Simulation summary

Cs6AuCuO2 (P-6m2), neutral O vacancy, 30-atom cell by DFT (PBEsol) (remark: doubtful) -> net magnetic moment of the simulation cell (spin only) 0.243 μ_B, maximum atom-resolved spin moment 0.003 μ_B
ordered In$_{0.5}$Ga$_{0.5}$Se, cadmium atom occupying an indium lattice site in a sheet, sublattice concentration 1/9 by DFT (PBEsol) (remark: doubtful) -> net magnetic moment of the simulation cell (spin only) 0.500 μ_B, maximum atom-resolved spin moment 0.039 μ_B
Cd$_3$S$_2$Te (P3m1), neutral cadmium-site vacancy (next to 1 S and 3 Te), -3% biaxial strain in the (0001) plane of the ordered structure, 24-atom supercell by DFT (PBE) (remark: doubtful) -> net magnetic moment of the simulation cell (spin only) 0.201 μ_B, maximum atom-resolved spin moment 0.059 μ_B
Ba2SrZr2SnO9 (Cmmm), Cl substituting for O (site 2 of 4), 1 in 18 by DFT (PBE) (remark: doubtful) -> net magnetic moment of the simulation cell (spin only) 0.332 μ_B, maximum atom-resolved spin moment 0.026 μ_B